Li2MgCl4 (Pc)
functional: r²SCAN
hydrostatic piezoelectric coefficient dh: 2.7 pC/N
maximum shear piezoelectric coefficient: 28.5 pC/N
maximum thickness-shear electromechanical coupling coefficient k²: 12.7 %

Cs1 F1 I2 O5 (Cm)
functional: r²SCAN+rVV10
hydrostatic piezoelectric coefficient dh: 28.6 pC/N
maximum shear piezoelectric coefficient: 77.8 pC/N
maximum thickness-shear electromechanical coupling coefficient k²: 45.6 %

Na2 Nb3 O9 Rb1 (Pmc21)
functional: r²SCAN+rVV10
hydrostatic piezoelectric coefficient dh: 19.3 pC/N
minimum principal converse piezoelectric coefficient d with the field along the polar axis: -10.9 pC/N
maximum shear piezoelectric coefficient: 338.5 pC/N
maximum thickness-shear electromechanical coupling coefficient k²: 85.0 %

As1 Bi1 Cd2 O6 (Cmc21)
functional: r²SCAN
hydrostatic piezoelectric coefficient dh: 11.3 pC/N
minimum principal converse piezoelectric coefficient d with the field along the polar axis: -5.0 pC/N
maximum shear piezoelectric coefficient: 14.6 pC/N
maximum thickness-shear electromechanical coupling coefficient k²: 4.6 %

beta-Na2ThF6
functional: r²SCAN
hydrostatic piezoelectric coefficient dh: 0.0 pC/N
maximum shear piezoelectric coefficient: 10.7 pC/N
maximum thickness-shear electromechanical coupling coefficient k²: 3.5 %

NaNO2 (sodium nitrite) (Imm2)
functional: r²SCAN
hydrostatic piezoelectric coefficient dh: 1.9 pC/N
minimum principal converse piezoelectric coefficient d with the field along the polar axis: -0.8 pC/N
maximum shear piezoelectric coefficient: 22.1 pC/N
maximum thickness-shear electromechanical coupling coefficient k²: 6.6 %

Bi2 O6 Pb1 Te1 (Cmc21)
functional: r²SCAN
hydrostatic piezoelectric coefficient dh: 3.5 pC/N
minimum principal converse piezoelectric coefficient d with the field along the polar axis: -3.2 pC/N
maximum shear piezoelectric coefficient: 81.9 pC/N
maximum thickness-shear electromechanical coupling coefficient k²: 22.7 %

Li2HgSCl2 (Cmc21)
functional: r²SCAN+rVV10
hydrostatic piezoelectric coefficient dh: 8.8 pC/N
minimum principal converse piezoelectric coefficient d with the field along the polar axis: -4.2 pC/N
maximum shear piezoelectric coefficient: 21.3 pC/N
maximum thickness-shear electromechanical coupling coefficient k²: 4.6 %

Cd1 Li2 S4 Si1 (Pmn21)
functional: r²SCAN
hydrostatic piezoelectric coefficient dh: 0.8 pC/N
minimum principal converse piezoelectric coefficient d with the field along the polar axis: -5.5 pC/N
maximum shear piezoelectric coefficient: 11.6 pC/N
maximum thickness-shear electromechanical coupling coefficient k²: 4.3 %

LiNbO3-type lithium metatantalate
functional: r²SCAN
hydrostatic piezoelectric coefficient dh: 3.2 pC/N
minimum principal converse piezoelectric coefficient d with the field along the polar axis: -1.9 pC/N
maximum shear piezoelectric coefficient: 35.4 pC/N
maximum thickness-shear electromechanical coupling coefficient k²: 26.7 %

Ca1 H6 Ir1 Rb1 (P63mc)
functional: r²SCAN
hydrostatic piezoelectric coefficient dh: 23.2 pC/N
minimum principal converse piezoelectric coefficient d with the field along the polar axis: -2.8 pC/N
maximum shear piezoelectric coefficient: 27.8 pC/N
maximum thickness-shear electromechanical coupling coefficient k²: 11.2 %

sodalite-type Li4Al3Si3O12Cl
functional: r²SCAN
hydrostatic piezoelectric coefficient dh: 0.0 pC/N
maximum shear piezoelectric coefficient: 4.5 pC/N
maximum thickness-shear electromechanical coupling coefficient k²: 2.0 %

Al1 Na1 S4 Si1 (I222)
functional: r²SCAN
hydrostatic piezoelectric coefficient dh: 0.0 pC/N
maximum shear piezoelectric coefficient: 25.4 pC/N
maximum thickness-shear electromechanical coupling coefficient k²: 7.9 %

Li1 S7 Si1 Sm3 (P63)
functional: r²SCAN+rVV10
hydrostatic piezoelectric coefficient dh: 1.4 pC/N
minimum principal converse piezoelectric coefficient d with the field along the polar axis: -9.7 pC/N
maximum shear piezoelectric coefficient: 24.3 pC/N
maximum thickness-shear electromechanical coupling coefficient k²: 9.7 %

NaLi3I4 (Pmn21)
functional: r²SCAN+rVV10
hydrostatic piezoelectric coefficient dh: 0.5 pC/N
minimum principal converse piezoelectric coefficient d with the field along the polar axis: -16.2 pC/N
maximum shear piezoelectric coefficient: 41.9 pC/N
maximum thickness-shear electromechanical coupling coefficient k²: 15.2 %

Sr3Ga2Ge4O14 (P321)
functional: r²SCAN
hydrostatic piezoelectric coefficient dh: 0.0 pC/N
maximum shear piezoelectric coefficient: 8.7 pC/N
maximum thickness-shear electromechanical coupling coefficient k²: 3.5 %